DFT results

## Ir2SeSF2 [#6]
optB88-vdW results
energy of mixing ΔE_mix (reference states: IrSF and IrSeF, both in space group R3m): -1.035 meV/atom